Computed values

At the r2SCAN+D4, averaged at 300 K level, CuHgSeCl (Pbam) shows a mean hole effective mass m$_{h}$* of 0.80 m0.

According to r2SCAN, averaged at 300 K, CaZrN$_{2}$ (R$\bar{3}$m) has a mean hole effective mass m$_{h}$* of 0.52 m0.

At the r2SCAN+rVV10, averaged at 300 K level, GaAlSe$_{3}$ (Cc) shows a mean hole effective mass m$_{h}$* of 1.17 m0.

At the r2SCAN, averaged at 300 K level, CdSn$_{9}$Sb$_{2}$O$_{24}$ (P2) shows a mean hole effective mass m$_{h}$* of 4.39 m0.

According to a calculation of effective masses (r2SCAN on HSE06's structure, without spin-orbit coupling), 2H-YCuO$_{2}$ (P6$_{3}$/mmc) has a mean hole effective mass m$_{h}$* of 3.54 m0, a m*$_{DOS}$,e of 1.98 m0, a smallest principal value of the conduction-band effective mass tensor of 0.82 m0, an electron effective mass in the heaviest direction of 0.88 m0, a vertical energy gap from the conduction band edge to the next band up of 0.79 eV and a hole DOS mass of 13.23 m0.

At the r2SCAN, averaged at 300 K level, LiFeSe$_{2}$ (I$\bar{4}$2d) shows a mean hole effective mass m$_{h}$* of 1.09 m0.

According to a calculation of effective masses (r2SCAN on HSE06's structure, without spin-orbit coupling), CuAlSi2As4 (Pc) has a mean hole effective mass m$_{h}$* of 0.68 m0, a m*$_{DOS}$,e of 0.83 m0, a smallest principal value of the conduction-band effective mass tensor of 0.23 m0, an electron effective mass in the heaviest direction of 1.77 m0, a vertical energy gap from the conduction band edge to the next band up of 0.48 eV and a hole DOS mass of 0.86 m0.

At the r2SCAN, without spin-orbit coupling, averaged at 300 K level, Ca2CdP2 (Cmc21) shows a mean hole effective mass m$_{h}$* of 0.51 m0.

At the r2SCAN+rVV10, averaged at 300 K level, CsGeIBr$_{2}$ (Amm2) shows a mean hole effective mass m$_{h}$* of 0.11 m0.

At the r2SCAN, without spin-orbit coupling, averaged at 300 K level, CaIn$_{2}$N$_{2}$ (P6$_{3}$/mmc) shows a mean hole effective mass m$_{h}$* of 0.45 m0.

At the r2SCAN+rVV10, averaged at 300 K level, InSn2Br5 (I4/mcm) shows a mean hole effective mass m$_{h}$* of 1.07 m0.

According to r2SCAN, averaged at 300 K, Pb2HgBr6 (P-1) has a mean hole effective mass m$_{h}$* of 1.35 m0.